DFT results

Calculations on CuNiO2 (Pmmm, orthorhombic) (-1% uniaxial strain along [010]) with DFT-HSE06 yield a DOS near EF (about ±0.4 eV) of 0.204 states/eV per atom.

Calculations on SrCa2Cu9 (R-3m, rhombohedral) with EV93 yield a DOS near EF (about ±0.4 eV) of 0.451 states/eV per atom.

Calculations on Fe5Al2Si (Fmmm, orthorhombic) with AM05 yield a DOS near EF (about ±0.4 eV) of 0.835 states/eV per atom and a largest local magnetic moment (spin contribution) of 2.126 Bohr magnetons.

With DFT-HSE06, we obtain for CrCoPt6 (P4mm, tetragonal) (+1% biaxial strain in the (001) plane) a DOS near EF (about ±0.4 eV) of 0.596 states/eV per atom and a largest local magnetic moment (spin contribution) of 3.454 Bohr magnetons.

Calculations on ScAgZn6 (Amm2, orthorhombic) with DFT-PBEsol yield a DOS near EF (about ±0.4 eV) of 0.405 states/eV per atom and an energy relative to the P4/mmm ordering of 35.12 meV/atom.

Calculations on BaCr2GaO8 (P-3, trigonal) (spins ferromagnetic) with DFT-r2SCAN yield a DOS near EF (about ±0.4 eV) of 0.416 states/eV per atom, a degree of spin polarisation around EF of 98.76 % and a largest local magnetic moment (spin contribution) of 0.545 Bohr magnetons.

Calculations on NiGaF6 (R-3) (spins ferromagnetic) with DFT-PBEsol yield a DOS near EF (about ±0.4 eV) of 0.362 states/eV per atom, a degree of spin polarisation around EF of 79.18 % and a largest local magnetic moment (spin contribution) of 0.805 Bohr magnetons.

Calculations on MnIn12 (Im-3, cubic) (at 3 GPa) with vdW-DF-cx yield a DOS near EF (about ±0.4 eV) of 0.505 states/eV per atom, a degree of spin polarisation around EF of -18.69 % and a largest local magnetic moment (spin contribution) of 3.490 Bohr magnetons.

With DFT-PBEsol, we obtain for Y2V2O7 (Fd-3m, cubic) (+2.25% biaxial strain in the (111) plane, other dimensions held) a DOS near EF (about ±0.4 eV) of 0.481 states/eV per atom, a degree of spin polarisation around EF of 98.42 %, a largest local magnetic moment (spin contribution) of 0.864 Bohr magnetons, an E_strained − E_unstrained of 15.17 meV/atom and a mean in-plane stress σ∥ (positive = tensile) of 9.377 GPa.

With LAK, we obtain for HfZr5C3N3 (Cm) (-3.6% biaxial strain in the (001) plane) a DOS near EF (about ±0.4 eV) of 0.261 states/eV per atom.

Calculations on ordered Ti2IrSi1.5Ge0.5 (Immm, orthorhombic) with TASK yield a DOS near EF (about ±0.4 eV) of 0.432 states/eV per atom.

With DFT-r2SCAN, we obtain for Ti3VO8 (C222, orthorhombic) (-0.75% biaxial strain in the (100) plane) (remark: doubtful: the cells may be in different spin or electronic states, so their differences needn't come from the stated change) a DOS near EF (about ±0.4 eV) of 0.230 states/eV per atom, a degree of spin polarisation around EF of 98.82 %, a largest local magnetic moment (spin contribution) of 0.951 Bohr magnetons and an E_strained − E_unstrained of 7.179 meV/atom.